[PBE] titanium, (101̄0)-cut slab, thickness ~14 Å, Ta replacing the outermost Ti atoms: magnetic moment per atom = 0.06 μB/atom